Calculated properties

When an atomically thin sheet of CdI2 (biaxially strained in plane by +4%) is calculated with vdW-DF2, the ionization energy is 6.90 eV.
We ran LDA on monoclinic PtAs2 in C2/c (remark: doubtful) and found that its hole mass (harmonic mean over directions) is 0.925 m_e.